Simulation summary

We ran DFT-r2SCAN on V_O with added N near the a-Al2O3/a-In3GaZn2O8 interface (0.4 angstroms inside the In3GaZn2O8 (amorphous) from interface 1) (remark: one site in one model; shallow levels aren't counted) and found that its stable charge with the Fermi level at the VBM of amorphous In3GaZn2O8 is 1 e and its stable charge with the Fermi level at the CBM of amorphous In3GaZn2O8 is 0.00 e.
When interstitial Ag near the interface of amorphous HfO2 on amorphous In3GaZn2O8 (0.5 Å into the amorphous In3GaZn2O8 from interface 2, bonded to 4 O at charge +3, bonded to 3 O + 1 Zn at charge +1) is calculated with DFT-HSE06 (remark: one site in one model; shallow levels aren't counted; includes a wider rearrangement of the stack), the stable charge with the Fermi level at the VBM of amorphous In3GaZn2O8 is 3 e and the stable charge with the Fermi level at the CBM of amorphous In3GaZn2O8 is 1 e.